cubic NbCo2Pb in Fm-3m was studied in SCAN, where its calculated band gap equals 0.00 eV.

Within DD-r2SCANH, rhombohedral Ge3Si3N8 in R3 (-1.5% biaxial strain in the (0001) plane) is found to have a calculated band gap of 5.40 eV.